Computed values

[r2SCAN] GeC (P-6m2): calculated band gap = 0.00 eV
[DD-r²SCANH] hexagonal GeO (#186): calculated band gap = 2.45 eV
[SCAN] monoclinic Pt2PdSbTe (#11): calculated band gap = 0.00 eV
[HSE06] tetragonal Cu2RbCsF6 (#97), at 4 GPa: calculated band gap = 0.00 eV
[evGW0@r²SCAN] hexagonal PtBaO3 (#182): calculated band gap = 4.28 eV
[HSE06] orthorhombic BiLuLa3Sb3 (#38), +1.5% biaxial strain in the (001) plane: calculated band gap = 0.00 eV
[r2SCAN] Ge6Si3C (I-4m2) (remark: doubtful: the gap is so narrow that the bands may be crossed or inverted): calculated band gap = 0.07 eV
[HSE06] Ti2Ir3CuSi4 (P-4m2): calculated band gap = 0.00 eV
[r2SCAN] tetragonal VTaP2O10 (#99): calculated band gap = 1.66 eV
[rev-vdW-DF2] SnPb7Se4Te4 (Pm), -1.6% biaxial strain in the (010) plane: calculated band gap = 0.17 eV
[HSE06] KLiTlSb (R3m): calculated band gap = 0.64 eV
[r2SCAN] trigonal Mg5CdSe6 (#156): calculated band gap = 2.30 eV